First-principles data

Task: estimate the DFT (r2SCAN) result for substitutional Ru (Ru_Cr) (12-fold site) in A15 chromium metal (1/32 substitution).
Answer: a-axis lattice constant 4.520 Å, mean distance between the dopant and its 12 nearest neighbours 2.560 Å and change in average atomic volume 0.742 %

Q: What does HSE12s give for the (10-10) surface of PdNi5 (P-62m) (3.8 Å film)?
A: The magnetic moment per atom is 0.87 μB per atom.

Q: What does AM05 give for Pd₂Cd₃In₃ (Amm2, #38) (remark: doubtful: it includes the strain energy of another functional's geometry)?
A: The alloy formation enthalpy from the Cmcm parent compounds PdIn₃ and PdCd₃ is -11.94 meV atom⁻¹.

Task: estimate the optB88-vdW result for P on the S site (P_S) (site 2 of 2) in Sc₆Se₂S₃ (C2/m, #12) (1/9 substitution).
Answer: electronic density of states near the Fermi level (within about 0.4 eV) 0.547 states/eV per atom

Task: estimate the DD-r2SCANH result for Sb substituting for Si in CaSiN2 (I-42d) (1 in 16).
Answer: calculated largest spacing between adjacent energy levels near the Fermi level 3.186 eV, calculated HOMO-LUMO energy gap ΔEHL 1.800 eV, M_tot per cell 1 μB and largest atomic spin magnetic moment 0.137 μB
As measured, undoped CaSiN2 (orthorhombic, Pbca) has an optical gap of 4.16 eV (approximate value, diffuse reflection spectrum).

Task: estimate the DFT (r2SCAN) result for a neutral As vacancy in K3BiAs6Se12 (P-3) (44-atom cell).
Answer: M_tot per cell 1 μB and largest atomic spin magnetic moment 0.270 μB

Q: What does DFT-PBEsol give for Zr₁₅TaHg₁₆ (I4/mmm, #139)?
A: The electronic density of states near the Fermi level (within about 0.4 eV) is 0.904 states/eV per atom.

Q: What does HSEsol give for the (101) surface of Hf2TiSi2 (P4/mbm) (11.3 Å film)?
A: The calculated band-gap energy is 0.00 eV.